PBEsol on HSE06 geometries gives a pair made of hydrogen at an interstitial site and a carbon atom occupying a boron lattice site in c-BN (charge -1, spin 1/2, about Cs symmetry, nucleus: B with 4 N at 1.53 to 1.57 Å, 2.21 Å from the atom with the most spin, mean of 2 alike) (remark: this charge is never the stable one) a ¹¹B isotropic HFCC of 3.88 MHz, a ¹¹B anisotropic hyperfine constant b (A∥ = a + 2b) of 1.05 MHz, a boron-11 quadrupole coupling constant (QCC) of -0.22 MHz and a ∫(ρ↑ − ρ↓) dV over the atom's Voronoi cell of 0.011 electrons.